DFT results

* ruthenium in P6_3/mmc, No. 194, carbon interstitial migration: PBEsol on rescaled r2SCAN geometries (remark: the same calculation in r2SCAN missed its lab check on diffusivities) diffusion barrier along [001] without ZPE correction 1.58 eV, migration energy Em along [001] including r2SCAN ZPE 1.58 eV
* palladium silicide in P-62m, No. 189, oxygen interstitial migration: r2SCAN+rVV10 on rescaled r2SCAN geometries (remark: not checked against measurements; reaching this path from the most stable site may cost more) diffusion barrier along [001] without ZPE correction 1.04 eV, migration energy Em along [001] including r2SCAN ZPE 1.04 eV
* dititanium nitride in P4_2/mnm, No. 136, fluorine interstitial migration: r2SCAN+rVV10 on rescaled r2SCAN geometries (remark: not checked against measurements) diffusion barrier along [001] without ZPE correction 0.15 eV, migration energy Em along [001] including r2SCAN ZPE 0.15 eV
* copper dialuminide in I4/mcm, No. 140, boron interstitial migration: RPBE on rescaled r2SCAN geometries (remark: not checked against measurements) diffusion barrier along [001] without ZPE correction 0.28 eV, migration energy Em along [001] including r2SCAN ZPE 0.25 eV
* pentatitanium trisilicide in P6_3/mcm, No. 193, oxygen interstitial migration: r2SCAN+rVV10 on rescaled r2SCAN geometries (remark: not checked against measurements) diffusion barrier along [001] without ZPE correction 2.66 eV, migration energy Em along [001] including r2SCAN ZPE 2.66 eV
* titanium in P6_3/mmc, No. 194, nitrogen interstitial migration: RPBE on rescaled r2SCAN geometries (remark: the same calculation in r2SCAN missed its lab check on diffusivities) diffusion barrier along [001] without ZPE correction 2.28 eV, migration energy Em along [001] including r2SCAN ZPE 2.25 eV
* osmium in P6_3/mmc, No. 194, oxygen interstitial migration: r²SCAN (remark: this method missed its lab check on diffusivities; reaching this path from the most stable site may cost more) diffusion barrier along [001] without ZPE correction 1.58 eV, migration energy Em along [001] including zero-point energy 1.55 eV
* MoP in P-6m2, H migration by the interstitial mechanism: r2SCAN+rVV10 on rescaled r2SCAN geometries (remark: not checked against measurements) diffusion barrier along [001] without ZPE correction 1.44 eV, migration energy Em along [001] including r2SCAN ZPE 1.35 eV
* Mo2C in Pbcn, H migration by the interstitial mechanism: r²SCAN (remark: not checked against measurements) diffusion barrier along [001] without ZPE correction 0.55 eV, migration energy Em along [001] including zero-point energy 0.62 eV
* Re in P63/mmc, H migration by the interstitial mechanism: PBEsol on rescaled r2SCAN geometries (remark: the same calculation in r2SCAN missed its lab check on activation energies) diffusion barrier along [001] without ZPE correction 0.53 eV, migration energy Em along [001] including r2SCAN ZPE 0.61 eV
* VN in P-6m2, H migration by the interstitial mechanism: RPBE on rescaled r2SCAN geometries (remark: not checked against measurements) diffusion barrier along [001] without ZPE correction 0.81 eV, migration energy Em along [001] including r2SCAN ZPE 0.71 eV